Simulation summary

Q: What does GGA-PBEsol give for In5N2P2As (R3m)?
A: The lowest optical phonon at the zone centre (negative if imaginary) is 32.08 cm⁻¹.

Task: estimate the DFT-LDA result for wurtzite CdS (P63mc) (-2.25% uniaxial strain along [1-100]).
Answer: lowest optical phonon at the zone centre (negative if imaginary) 37.97 cm⁻¹

Q: What does GGA-PBEsol give for ZrV$_{2}$O$_{4}$ (Imma) (in the unit cell of TiV$_{2}$O$_{4}$)?
A: The lowest optical phonon at the zone centre (negative if imaginary) is -200.8 cm⁻¹.

Task: estimate the CHGNet 0.3.0+D3(BJ) (machine-learned potential) result for LiSO$_{3}$F (C2/m).
Answer: lowest optical phonon at the zone centre (negative if imaginary) 42.75 cm⁻¹

Task: estimate the r²SCAN result for Ge$_{5}$C$_{3}$ (R3m) (in the unit cell of Si$_{5}$C$_{3}$).
Answer: lowest optical phonon at the zone centre (negative if imaginary) 25.89 cm⁻¹

Task: estimate the r²SCAN result for AuSn (P6/mmm).
Answer: lowest optical phonon at the zone centre (negative if imaginary) -40.35 cm⁻¹

Q: What does GGA-PBEsol give for Li$_{2}$CdSnSe$_{2}$Te$_{2}$ (C2)?
A: The lowest optical phonon at the zone centre (negative if imaginary) is 42.50 cm⁻¹.

Task: estimate the PET-OMat-S (machine-learned potential) result for KBaAgVSe4 (I-4).
Answer: lowest optical phonon at the zone centre (negative if imaginary) 36.96 cm⁻¹

Task: estimate the HSE result for Hf$_{4}$IrAu (P4/mmm) (+3% uniaxial deformation along [001]).
Answer: lowest optical phonon at the zone centre (negative if imaginary) 62.43 cm⁻¹

Q: What does PET-OMat-S (machine-learned potential) give for Ti$_{3}$Pt$_{3}$SnSi$_{2}$ (Imm2)?
A: The lowest optical phonon at the zone centre (negative if imaginary) is 95.81 cm⁻¹, the mean lattice thermal conductivity at 300 K is 15.46 W/(m K) and the mean lattice thermal conductivity at 300 K with a single isotope of each element is 15.76 W/(m K).

Q: What does MACE-MPA-0 (machine-learned potential) give for Na$_{2}$TlCl$_{3}$ (Immm)?
A: The lowest optical phonon at the zone centre (negative if imaginary) is -30.15 cm⁻¹.

Task: estimate the GGA-PBEsol result for OsCu$_{5}$ (Cmmm) (in the unit cell of OsPt$_{5}$).
Answer: lowest optical phonon at the zone centre (negative if imaginary) 85.99 cm⁻¹

Q: What does GGA-PBEsol give for ordered CdPbP$_{1.5}$Sb$_{0.5}$ (C2) (in the unit cell of Cd$_{2}$Sn$_{2}$P$_{3}$Sb)?
A: The lowest optical phonon at the zone centre (negative if imaginary) is 29.73 cm⁻¹.

Task: estimate the vdW-DF-cx result for NaLiSe (P4/nmm).
Answer: lowest optical phonon at the zone centre (negative if imaginary) 104.0 cm⁻¹

Q: What does HSE give for CsSnH (Ama2) (+1.5% shear, axes [010] and [100])?
A: The lowest optical phonon at the zone centre (negative if imaginary) is 31.56 cm⁻¹.

Task: estimate the r²SCAN+D3(BJ) result for Te4Sb3AsBr4 (Cm).
Answer: lowest optical phonon at the zone centre (negative if imaginary) 35.44 cm⁻¹

Q: What does SevenNet-0 (machine-learned potential) give for La2AsTe (P4/mmm) (on the lattice of La2AsSe)?
A: The lowest optical phonon at the zone centre (negative if imaginary) is 40.91 cm⁻¹.

Task: estimate the PET-MAD-S 1.6 (machine-learned potential) result for NbAl5 (P6322).
Answer: lowest optical phonon at the zone centre (negative if imaginary) 123.9 cm⁻¹

Q: What does HISS give for Co$_{3}$Si (Pm$\bar{3}$m) ((111) biaxial strain, ε = +0.75%)?
A: The lowest optical phonon at the zone centre (negative if imaginary) is 183.3 cm⁻¹.

Q: What does PET-OMat-S+D3(BJ) (machine-learned potential) give for ordered Mg$_{0.5}$Cd$_{1.5}$GeO$_{4}$ (R$\bar{3}$m)?
A: The lowest optical phonon at the zone centre (negative if imaginary) is 60.35 cm⁻¹, the mean lattice thermal conductivity at 300 K is 6.878 W/(m K), the lattice thermal conductivity across the c axis at 300 K is 5.660 W/(m K), the lattice thermal conductivity along the c axis at 300 K is 9.313 W/(m K) and the mean lattice thermal conductivity at 300 K with a single isotope of each element is 7.039 W/(m K).

Q: What does PET-OMAD-S (machine-learned potential) give for LuCuGe (P6$_{3}$/mmc)?
A: The lowest optical phonon at the zone centre (negative if imaginary) is -91.11 cm⁻¹.

Task: estimate the MACE-MPA-0+D3(BJ) (machine-learned potential) result for In$_{4}$Al$_{4}$NAs$_{7}$ (R3m) (1 GPa).
Answer: lowest optical phonon at the zone centre (negative if imaginary) 23.36 cm⁻¹

Task: estimate the HSE result for ZnPbBi$_{2}$ (I$\bar{4}$2d).
Answer: lowest optical phonon at the zone centre (negative if imaginary) 24.67 cm⁻¹

Q: What does GGA-PBEsol give for PdAuIn (Imma)?
A: The lowest optical phonon at the zone centre (negative if imaginary) is 28.39 cm⁻¹.